First-principles data

At the r2SCAN meta-GGA level, a Ga atom (bonded to 5 O; 3.43 Å from the defect) at interstitial H (charge -1; as H on metal; nearest metals Ga at 1.7 Å, In at 2.3 Å, Ga at 2.5 Å, Ga at 2.6 Å and Zn at 3.1 Å) in amorphous InGaZnO4 cooled from the melt at 270 K/ps (remark: such values missed their lab check; a learned potential made the glass; usually not the lowest form at this charge) shows a C_Q(⁷¹Ga) of 22.6 MHz and an electric-field-gradient (EFG) asymmetry η of 0.80.